Within DFT-HSE06, the (v_{N} + Ca_{Al}) complex in AlN (net spin 1 μB at charge -1 and 0 μB at charge -2) (remark: such values missed their lab check) is found to have a PL FWHM (0 K, hole capture, initial charge -2) of 0.53 eV. Within rev-vdW-DF2 with HSE06 band edges, the Pt_{i} defect in GaSb (with the pure elements as reservoirs) (remark: an unsure finite-size correction; a lower state may be missing; not checked against measurements) is found to have a formation energy for EF in the middle of the band gap of 1.21 eV and a lowest-formation-energy charge state at midgap of 0.00 e. Within r²SCAN+rVV10, the band of the bend of CH bonded to two C and two W (mixed with the bend of CH bonded to two C and W; the highest in wavenumber of 5 such; 2 modes per cell) at the reacting site after the step RuCp2 → Ru(C5H5)* + C5H5* on bare W(110) (1.1 nm² cell) (remark: such values missed their lab check in r2SCAN+rVV10; the product may have lower forms) is found to have a position of the band's lowest-lying mode in the harmonic approximation of 1289 cm-1 and a highest harmonic normal-mode frequency within the band of 1313 cm-1. Within r²SCAN+rVV10, a free-standing (111) film of 5 cation layers cut from polar orthorhombic (Pca21) Hf0.5Zr0.5O2 (polar axis c, Hf and Zr in alternate planes, with 2 × (F⁻ added on the positive face and O replaced by F on the negative face) per 45 Å² cell) (remark: not checked against measurements; includes the effect of the field from its faces' net charge) is found to have a surface excess energy per unit area, averaged over the top and bottom surfaces and referenced to the crystal and free HF and H2O at 0 K of 0.575 J/m² and an E − E_ref (ref.: bulk monoclinic P21/c with isolated HF and H2O at 0 K) of 201.6 meV per cation. Within r²SCAN+rVV10//rev-vdW-DF2, SiH2Cl on Si-terminated tetragonal WSi2(112) in the presence of preadsorbed tungsten (18.5 × 10¹⁴ atoms/cm²) (1.24 nm² cell) (remark: the same calculation in rev-vdW-DF2 missed its lab check on clean surfaces; an adsorbed state may be short-lived; the layer is metastable) is found to have a ΔE_form with SiH4, HCl and H2 gases as the energy reference of -4.16 eV and an E_ads − E_ads(clean surface), positive if weaker of -2.36 eV. planar-constrained hexagonal h-AlN with 8.33% of the cations replaced by Y (clamped to the wurtzite phase's (0001) plane at 0% biaxial strain, one quasi-random Al44Y4N48 cell) was studied in HSE06 on r²SCAN+rVV10 geometries (remark: not checked against measurements), where its film energy relative to the wurtzite-type film equals 401.5 meV per formula unit. A Zn atom (bonded to 4 O; 2.79 Å from the defect) at an O vacancy with one H 3.2 Å away (charge -1; as H on metal; the missing O was bonded to 4 Zn; the metals nearest to the vacant site are Zn at 1.5 Å, Zn at 1.6 Å, Zn at 2.0 Å, Zn at 2.7 Å and Zn at 3.2 Å) in In-Zn-O in the amorphous phase (In:Zn at. ratio 1:3) was studied in DFT-r2SCAN (remark: not checked against measurements; a learned potential made the glass; it may ionize in a larger cell; metals trap two of the electrons, and in HSE06 such forms are almost never as stable as charge +1; without the cell's charged background, about 0.2 eV higher per unit of positive charge; with the core hole its sign may differ), where its initial-state Zn 1s core-level binding energy shift relative to the Zn average in the defect-free film equals 0.23 eV and its Zn 1s BE shift (initial state only, same atom, defective minus pristine) equals -0.10 eV. Within BEEF-vdW on rev-vdW-DF2 geometries, an ordered monolayer of the amine C8H19N (R-NH2 → RNH2*, R = octyl) on pristine α-Al2O3(1-102) (4.11 molecules per nm², 1 per cell) (remark: this kind of calculation missed its lab check; such changes were mostly too negative) is found to have a work function change upon coating (vacuum level shift, no band bending) of -2.17 eV. Within DD-PBE0 + transition-state theory with r²SCAN prefactors, H_i in a-In-Si-O (In:Si = 14:1) (152-atom sample no. 1) (remark: a learned potential made the glass; the activation energy is too high, to judge by measurements on In-Ga-Zn oxides) is found to have an Arrhenius activation energy of the defect diffusivity (q = +1, 100–400 °C) of 1.25 eV and a log10 of the diffusion pre-exponential factor D0 in cm²/s, charge state +1, 100 to 400 °C of -1.5. Within r²SCAN on HSE06 geometries, the (N_{O} + Hf_{Zr}) complex in monoclinic ZrO2 (charge +2, spin 1/2, on the O site with 3 Zr at a mean 2.09 Å, about C1 symmetry, nucleus: Zr with 7 O at 2.03 to 2.29 Å, 3.12 Å from the atom with the most spin) is found to have a ⁹¹Zr nuclear quadrupole coupling constant (NQCC) of -34.3 MHz and a spin density integrated over the atom's Voronoi cell of 0.012 electrons. Within optB86b-vdW on r²SCAN geometries, Ga migration by the vacancy mechanism in Ta (Im-3m) (on Ta's site, paired with a vacancy of Ta) (remark: the same calculation in r2SCAN missed its lab check on differences between solutes) is found to have an Ea for diffusion, equilibrium cv of 3.64 eV and an activation energy for diffusion with a frozen-in vacancy concentration of 0.45 eV. A Ga atom (in CH2Ga; bonded to C, and to 3 O of the surface) of the adsorbed product of the step O-GaMe2* → O-Ga(CH2)* + CH4 (earlier: GaMe3 binds at O-H and loses Me as CH4) on β-phase Ga2O3 (010) facet with a hydroxyl layer of 5.8 terminally bound and 5.8 bridge-bonded OH per nm² (coverage 0.73 per nm²) was studied in PBEsol ΔSCF on r²SCAN+rVV10 geometries (remark: not checked against measurements; the product may have lower forms), where its chemical shift of the Ga 2p3/2 binding energy referenced to Ga bonded to 3 C in trimethylgallium (TMG) vapor equals -0.43 eV.